Computed values

tetragonal BaAg2Si2 (I4/mmm), (110) biaxial strain, ε = -1% by GGA-PBEsol → lowest optical phonon at the zone centre (negative if imaginary) 70.11 cm⁻¹
tetragonal Rh8PdPt (P4/m) by DFT-LDA → formation energy 0.02 eV/atom